DFT results

1. the reaction HCl* → Cl* + H* on Ru/Si-terminated CsCl-type RuSi(110) precovered with 3.1 Cl per nm², 0.97 nm² cell: harmonic transition-state theory on r2SCAN+rVV10//rev-vdW-DF2 (remark: the same calculation in rev-vdW-DF2 missed its lab check on clean surfaces' barriers) log10(k_rev/s⁻¹) at 300 °C, per site at unit coverages 3.3
2. ligand-dissociation step Ir(cyclo[C(CH2)CHCHCHCH])* ⟶ Ir* + cyclo[C(CH2)CHCHCHCH]* at the Ir(100) surface: harmonic transition-state theory on RPBE//rev-vdW-DF2 log10(k_rev/s⁻¹) at 300 °C, per site at unit coverages -0.5
3. the reaction SiH2Cl2* → SiH2Cl* + Cl* on Si-terminated TaSi2(10-12) precovered with 9.2 Cl per nm², 1.53 nm² cell: harmonic transition-state theory on r2SCAN+rVV10//rev-vdW-DF2 (remark: the same calculation in rev-vdW-DF2 missed its lab check on clean surfaces' barriers; the surface itself rearranges; the layer rearranges into a higher form than its reference, and a lower one may exist; an adsorbed state may be short-lived; the layer has a lower arrangement that the search missed; counts from the reactant's rearranged layer; the top may be too high, as its layer is in a higher form than the reactant's; may include a further rebuilding of the surface; the layer is metastable; only an estimate, as no saddle converged) log10(k_rev/s⁻¹) at 300 °C, per site at unit coverages -0.8
4. the reaction MoO* → Mo* + O* on Si-terminated Mo3Si(110) precovered with 14.8 Si per nm², 1.35 nm² cell: harmonic transition-state theory on rev-vdW-DF2 (remark: this method missed its lab check on clean surfaces' barriers; the surface itself rearranges; the layer has a lower arrangement that the search missed; the barrier may be too high, as the path starts above the reactants' lowest state; the saddle has no imaginary mode on a rigid slab; a lower path, on which other bonds change too, may exist) log10(k_rev/s⁻¹) at 300 °C, per site at unit coverages 1.2
5. the reaction Si3H8* → SiH3SiH2SiH2* + H* on Si-terminated tetragonal WSi2(112) precovered with 12.9 O per nm², 1.24 nm² cell: harmonic transition-state theory on RPBE//rev-vdW-DF2 (remark: the surface itself rearranges; may include a further rebuilding of the surface) log10(k_rev/s⁻¹) at 300 °C, per site at unit coverages 1.1, log10 γ (reaction probability per gas-phase collision with the surface, no blocking by the layer, 300 °C) -20.6
6. dissociation SiH2I2* → SiHI2* + H* on the mixed Ni/Si-terminated NiSi(111) surface precovered with 1.9 dmap per nm², 1.54 nm² cell, dmap: 1-dimethylamino-2-propoxide: harmonic transition-state theory on rev-vdW-DF2 (remark: this method missed its lab check on clean surfaces' barriers; the layer rearranges into a lower form than its reference; the layer has a lower arrangement that the search missed) log10(k_rev/s⁻¹) at 300 °C, per site at unit coverages 3.0
7. reaction Al(CH3)* → Al* + CH3* on Al-terminated Al3Ti(110) precovered with 10.7 C per nm², periodic surface cell of 1.4 square nanometres: harmonic transition-state theory on RPBE//rev-vdW-DF2 (remark: the surface itself rearranges; the layer rearranges into a lower form than its reference; the layer has a lower arrangement that the search missed; the saddle has no imaginary mode on a rigid slab; may include a further rebuilding of the surface) log10(k_rev/s⁻¹) at 300 °C, per site at unit coverages 6.4
8. the reaction RuH2(PF3)2* → RuH(PF3)2* + H* on Al/Ru-terminated RuAl(110): harmonic transition-state theory on r2SCAN+rVV10//rev-vdW-DF2 (remark: the same calculation in rev-vdW-DF2 missed its lab check on barriers; the slab's lower magnetic state isn't used) log10(k_rev/s⁻¹) at 300 °C, per site at unit coverages 9.2
9. surface reaction HCOOH(ads) + F(ads) → HCOO(ads) + HF(ads) on Pt(111): harmonic transition-state theory on RPBE//rev-vdW-DF2 log10(k_rev/s⁻¹) at 300 °C, per site at unit coverages 6.2
10. reaction AlH2(hfac)* → AlH(hfac)* + H* on Cu(111), hfac: hexafluoroacetylacetonate: harmonic transition-state theory on RPBE//rev-vdW-DF2 (remark: the saddle is mainly another motion than the bond's breaking) log10(k_rev/s⁻¹) at 300 °C, per site at unit coverages 10.7, log10 of the reaction probability per incident gas molecule at 300 °C -1.8
11. reaction HfCp(NH)Cl3* → Hf(HCl)CpNCl2* on Hf/N-terminated HfN(100): harmonic transition-state theory on rev-vdW-DF2 (remark: this method missed its lab check on barriers; an adsorbate's ring lies on the surface, and has nearly left its metal; probably too high; no saddle, and the path may rise further) log10(k_−1/s⁻¹), reverse step, T = 300 °C 9.7
12. decomposition of SiBr3N(CH3)2* to SiBr2N(CH3)2* and Br* on the Sc/Si-terminated (010) surface of ScSi indexed with c < a < b: harmonic transition-state theory on r2SCAN+rVV10//rev-vdW-DF2 (remark: the same calculation in rev-vdW-DF2 missed its lab check on barriers; it probably has a faster way to split; no saddle, as the path falls straight to the products; a reactant or product has no intact minimum; further bonds break past the saddle) log10(k_rev/s⁻¹) at 300 °C, per site at unit coverages -9.5
13. the reaction Ni(CH3N(CH3)CH2C(CH3)O)(dmap)* → Ni(dmap)* + CH3N(CH3)CH2C(CH3)O* on Al-terminated NiAl(100), dmap: 1-dimethylamino-2-propoxide: harmonic transition-state theory on rev-vdW-DF2 (remark: this method missed its lab check on barriers; an earlier saddle may be higher) log10(k_rev/s⁻¹) at 300 °C, per site at unit coverages -2.1
14. SiI2N(C(CH3)(NCH(CH3)2))(CH(CH3)2)* → iPr-amd* + SiI2* on the Co/Si-terminated CoSi2(110) surface, iPr-amd: N,N'-diisopropylacetamidinate: harmonic transition-state theory on optB88-vdW//rev-vdW-DF2 (remark: the same calculation in rev-vdW-DF2 missed its lab check on barriers; an adsorbate has partly split; further bonds break past the saddle) log10(k_rev/s⁻¹) at 300 °C, per site at unit coverages 2.3
15. reaction AlH(CH3)2* → AlH(CH3)* + CH3* on Al-terminated γ-TiAl(110) precovered with 4.4 N(CH3)2 per nm², periodic surface cell of 1.37 square nanometres: harmonic transition-state theory on r2SCAN+rVV10//rev-vdW-DF2 (remark: the same calculation in rev-vdW-DF2 missed its lab check on clean surfaces' barriers; the layer rearranges into a higher form than its reference, and a lower one may exist; only an estimate, as no saddle converged; the slab's lower magnetic state isn't used; further bonds break past the saddle) log10(k_rev/s⁻¹) at 300 °C, per site at unit coverages -0.6, log10 γ (reaction probability per gas-phase collision with the surface, no blocking by the layer, 300 °C) -3.1
16. the reaction Rh(cyclo[CCH2CH2CHCHCH2CH2CH])(acac)* → Rh(acac)* + cyclo[CCH2CH2CHCHCH2CH2CH]* on Rh(211), acac: acetylacetonate: harmonic transition-state theory on rev-vdW-DF2 (remark: this method missed its lab check on barriers) log10(k_rev/s⁻¹) at 300 °C, per site at unit coverages 8.8
17. Cl loss from SiHCl3* to form SiHCl2* and Cl* on the Si-terminated (111) facet of C54-type TiSi2 already bearing 5.9 I adatoms per nm², periodic surface cell of 1.36 square nanometres: harmonic transition-state theory on RPBE//rev-vdW-DF2 (remark: the surface itself rearranges; an adsorbed state may be short-lived; the layer has a lower arrangement that the search missed; only an estimate, as no saddle converged) log10(k_rev/s⁻¹) at 300 °C, per site at unit coverages 0.5
18. reaction Ru(MeCp)2* + O* → Ru(cyclo[C(CH2)CHCHCHCH])(MeCp)* + OH* on Ru(0001): harmonic transition-state theory on optB88-vdW//rev-vdW-DF2 (remark: the same calculation in rev-vdW-DF2 missed its lab check on barriers; an adsorbate's ring lies on the surface, and has nearly left its metal) log10(k_rev/s⁻¹) at 300 °C, per site at unit coverages -9.3
19. reaction vtms* → Si(CH3)2(CHCH2)* + CH3* on Al/Cu-terminated θ-CuAl2(101), vtms: vinyltrimethylsilane, SiC5H12: harmonic transition-state theory on RPBE//rev-vdW-DF2 log10(k_rev/s⁻¹) at 300 °C, per site at unit coverages 1.6, log10 of the reaction probability per incident gas molecule at 300 °C -21.0
20. reaction Si3H8* → SiH3SiH2SiH2* + H* on Si-terminated MnP-type RhSi(011) (axes b < a < c) precovered with 4.4 PF3 per nm², periodic surface cell of 1.58 square nanometres: harmonic transition-state theory on RPBE//rev-vdW-DF2 (remark: the saddle has no imaginary mode on a rigid slab) log10(k_rev/s⁻¹) at 300 °C, per site at unit coverages 10.0
21. the reaction SiHCl3* → SiHCl2* + Cl* on Co/Si-terminated CoSi(100) precovered with 3.2 Me-amd per nm², 1.56 nm² cell, Me-amd: N,N'-dimethylacetamidinate: harmonic transition-state theory on RPBE//rev-vdW-DF2 (remark: the layer rearranges into a lower form than its reference; the layer has a lower arrangement that the search missed; the barrier may be too low, as DFT didn't follow the whole path) log10(k_rev/s⁻¹) at 300 °C, per site at unit coverages 13.1
22. HCOOH* → CHOH* + O* on Mo(110) precovered with 2.7 CH2CHCH2/nm², periodic surface cell of 1.12 square nanometres: harmonic transition-state theory on RPBE//rev-vdW-DF2 (remark: an adsorbed state may be short-lived) log10(k_rev/s⁻¹) at 300 °C, per site at unit coverages -2.2
23. Mo(NH)I* → Mo(HI)N* on the Mo/N-terminated β-Mo2N(001) surface: harmonic transition-state theory on RPBE//rev-vdW-DF2 (remark: a lower path, on which other bonds change too, may exist) log10(k_−1/s⁻¹), reverse step, T = 300 °C 5.7
24. the reaction SiH3Cl* → SiH3* + Cl* on Si-terminated PtSi(011) (axes b < a < c) precovered with 6.3 Cl per nm², 1.58 nm² cell: harmonic transition-state theory on optB88-vdW//rev-vdW-DF2 (remark: the same calculation in rev-vdW-DF2 missed its lab check on clean surfaces' barriers; the layer rearranges into a higher form than its reference, and a lower one may exist; the surface itself rearranges) log10(k_rev/s⁻¹) at 300 °C, per site at unit coverages 0.5
25. NH2* + O* -> NH* + OH* on Si/Ti-terminated Ti5Si3 (0001): harmonic transition-state theory on optB88-vdW//rev-vdW-DF2 (remark: the same calculation in rev-vdW-DF2 missed its lab check on barriers; the program warned about an electronic state; a much lower path may exist) log10(k_rev/s⁻¹) at 300 °C, per site at unit coverages -4.2
26. reaction Si2Cl6* → 2 SiCl3* on Ni-terminated δ-Ni2Si(100) (axes b < a < c) precovered with 13.4 Si per nm², periodic surface cell of 1.05 square nanometres: harmonic transition-state theory on RPBE//rev-vdW-DF2 (remark: the surface itself rearranges; a lower path, on which other bonds change too, may exist; only an estimate, as no saddle converged) log10(k_rev/s⁻¹) at 300 °C, per site at unit coverages -12.6
27. Si3H8* → SiH3SiH2* + SiH3* on Ni-precovered, Si-terminated NiSi2(111) (15.6 Ni/nm²), periodic surface cell of 1.15 square nanometres: harmonic transition-state theory on RPBE//rev-vdW-DF2 (remark: the barrier may be far too high, as the path may not begin at the reactant's lowest pose; the saddle is mainly another motion than the bond's breaking) log10(k_rev/s⁻¹) at 300 °C, per site at unit coverages -1.3, log10 of the reaction probability per incident gas molecule at 300 °C 0.0
28. reaction Ir(C2H4)2(Cp)* → Ir(cyclo[CCHCHCHCH])(C2H4)2* + H* on Al/Ir-terminated IrAl(110): harmonic transition-state theory on r2SCAN+rVV10//rev-vdW-DF2 (remark: the same calculation in rev-vdW-DF2 missed its lab check on barriers; an adsorbate's ring lies on the surface, and has nearly left its metal) log10(k_rev/s⁻¹) at 300 °C, per site at unit coverages -7.6
29. SiF3N(CH3)2* dissociating to N(CH3)2* + SiF3* on Mo/Si-terminated tetragonal MoSi2 (110): harmonic transition-state theory on RPBE//rev-vdW-DF2 (remark: DFT didn't follow the whole path) log10(k_rev/s⁻¹) at 300 °C, per site at unit coverages -0.9, log10 of the reaction probability per incident gas molecule at 300 °C -15.2
30. reaction of adsorbed H2O with adsorbed chlorine to form adsorbed HCl and adsorbed OH on Al/Cu-terminated η2-CuAl(001), with cell axes ordered b < c < a: harmonic transition-state theory on rev-vdW-DF2 (remark: this method missed its lab check on barriers) log10(k_rev/s⁻¹) at 300 °C, per site at unit coverages 11.9